DFT results

Hf3N (space group P6322) by r2SCAN+rVV10 → shear modulus 87 GPa, elastic modulus 222 GPa
Sr₂ZnS₃ (space group Pnma) by r2SCAN+rVV10 → shear modulus 33 GPa, elastic modulus 83 GPa
BiTh₃Te₂ (space group P4/mmm) by r2SCAN+rVV10 → shear modulus 55 GPa, elastic modulus 136 GPa
Hf2Sn (space group P63/mmc) by r2SCAN meta-GGA → shear modulus 60 GPa, elastic modulus 155 GPa
Mn3Al2Si3O12 (space group Ia-3d) by r2SCAN+U → shear modulus 95 GPa, elastic modulus 242 GPa [measured: shear modulus = 96.3 GPa (spessartite, garnet, single crystal, 298 K, 95 mol% spessartite)]
Cu₂InGaO₄ (space group P3̄m1) by r2SCAN meta-GGA → shear modulus 47 GPa, elastic modulus 127 GPa
YHf₂N₃ (space group P3̄m1) by r2SCAN meta-GGA → shear modulus 169 GPa, elastic modulus 412 GPa
CrGeO4 (space group C2/m) by r2SCAN+U → shear modulus 130 GPa, elastic modulus 329 GPa
HgCd4Se5 (space group R3m) by r2SCAN+rVV10 → shear modulus 14 GPa, elastic modulus 39 GPa
Ag₂HgSiTeSe₃ (space group Cm) by r2SCAN+rVV10 → shear modulus 13 GPa, elastic modulus 34 GPa
La₄SiO₂ (space group Cmcm) by r2SCAN+rVV10 → shear modulus 43 GPa, elastic modulus 110 GPa
LiMg₆ (space group P6₃/m) by r2SCAN meta-GGA → shear modulus 26 GPa, elastic modulus 63 GPa
Mo₃NiB₃ (space group Cmcm) by r2SCAN meta-GGA → shear modulus 202 GPa, elastic modulus 501 GPa
Li₃Pd₄Sb (space group I4/mmm) by r2SCAN meta-GGA → shear modulus 28 GPa, elastic modulus 76 GPa
Cu₁₁Mn₁₃O₃₂ (space group C2/m) by r2SCAN+U → shear modulus 55 GPa, elastic modulus 148 GPa
Pd₅TlAs (space group P4/mmm) by r2SCAN meta-GGA → shear modulus 52 GPa, elastic modulus 141 GPa
Fe3Ga4 (space group C2/m) by r2SCAN meta-GGA → shear modulus 66 GPa, elastic modulus 169 GPa
La₂CdO₂ (space group I4/mmm) by r2SCAN meta-GGA → shear modulus 23 GPa, elastic modulus 59 GPa
Er2CTe (space group R-3m) by r2SCAN+rVV10 → shear modulus 67 GPa, elastic modulus 164 GPa
Mo₂Be (space group I4/mcm) by r2SCAN meta-GGA → shear modulus 137 GPa, elastic modulus 345 GPa
CoB (space group Pnma) by r2SCAN meta-GGA → shear modulus 164 GPa, elastic modulus 422 GPa
Y4AuTe3 (space group Cmmm) by r2SCAN+rVV10 → shear modulus 31 GPa, elastic modulus 79 GPa
Cu2HgSnTe4 (space group I-42m) by r2SCAN meta-GGA → shear modulus 20 GPa, elastic modulus 54 GPa
Zn4OS3 (space group P-43m) by r2SCAN meta-GGA → shear modulus 37 GPa, elastic modulus 97 GPa
TiVW2 (space group Immm) by r2SCAN meta-GGA → shear modulus 75 GPa, elastic modulus 200 GPa
YAsS (space group Pnma) by r2SCAN+rVV10 → shear modulus 62 GPa, elastic modulus 152 GPa
MgPd₂Si (space group Pnma) by r2SCAN+rVV10 → shear modulus 25 GPa, elastic modulus 69 GPa
Hf₂SnSb₃ (space group P2₁/m) by r2SCAN+rVV10 → shear modulus 61 GPa, elastic modulus 152 GPa
K₂CdSnO₄ (space group C2) by r2SCAN meta-GGA → shear modulus 16 GPa, elastic modulus 42 GPa
TlScS₂ (space group P6₃/mmc) by r2SCAN+rVV10 → shear modulus 33 GPa, elastic modulus 84 GPa
Fe₈Co₂Ga (space group C2/m) by r2SCAN meta-GGA → shear modulus 83 GPa, elastic modulus 216 GPa
Rh₄ZnSi₂ (space group C2/m) by r2SCAN meta-GGA → shear modulus 30 GPa, elastic modulus 84 GPa